Task: estimate the DFT-PBEsol result for tetragonal La$_2$MgNZn in P4/mmm (at 3 GPa) (remark: without LO-TO splitting).
Answer: top zone-centre optical mode 583 cm⁻¹